Computed values

According to ωB97X-D3(BJ), gaseous Ta(CH2Ph)Cl4⁻ (doublet, anion of: (benzyl)tetrachlorotantalum) has a center-to-ligand Ta-C separation of 2.177 Å, a min. Ta-Cl distance (centre to ligand) of 2.344 Å, a maximum centre-to-ligand Ta–Cl distance of 2.421 Å, a C-Ta-Cl bond angle (min.) of 89 °, a largest ∠C–Ta–Cl of 123 ° and a smallest chlorine–tantalum–chlorine angle of 88 °.
At the ωB97X-D3(BJ) level, gaseous TaEtCl (name: chloro(ethyl)tantalum) (remark: a ground state's spin is unsure) shows a center-to-ligand Ta-C separation of 1.985 Å, a distance between the tantalum and chlorine atoms of 2.288 Å and a C–Ta–Cl valence angle of 147 °.
At the ωB97X-D3(BJ) level, the initial complex of Ta(CH3)3Cl2 with SiH2Cl2 on the gas-phase ligand-exchange pathway to Ta(CH3)2Cl3 + SiH2ClCH3 (multiplicity: singlet) shows a Ta-C internuclear distance for the bond broken in going from reactants to products of 2.14 Å, a Ta-C MBO (bond broken on reaction) of 1.11, a Si-Cl internuclear distance for the bond broken in going from reactants to products of 2.05 Å, a Si-Cl MBO (bond broken on reaction) of 1.12, a d(Ta–Cl) for the bond formed by the reaction of 3.78 Å and a Mayer bond order of the Ta–Cl bond formed in the reaction of 0.06.
At the ωB97X-D3(BJ) level, gaseous Ta(tBu)F4⁻ (doublet, anion of: (tert-butyl)tetrafluorotantalum) shows a center-to-ligand Ta-C separation of 2.202 Å, a center-to-ligand Ta-F separation of 1.948 Å, a C-Ta-F bond angle (min.) of 86 °, a largest ∠C–Ta–F of 113 °, a smallest fluorine–tantalum–fluorine angle of 84 ° and a widest angle at tantalum between two Ta–F bonds of 161 °.
According to ωB97X-D3(BJ), the TS for the homogeneous vapor-phase exchange of ligands that converts Ta(CH3)3Cl2 and AlH3 into TaH(CH3)2Cl2 and AlH2(CH3) (step 2 of 2 on the singlet surface) has a Ta-C internuclear distance for the bond broken in going from reactants to products of 2.50 Å, a Ta-C MBO (bond broken on reaction) of 0.45, an Al-H internuclear distance for the bond broken in going from reactants to products of 1.69 Å, an Al-H MBO (bond broken on reaction) of 0.41, a d(Ta–H) for the bond formed by the reaction of 1.92 Å and a Mayer bond order of the Ta–H bond formed in the reaction of 0.48.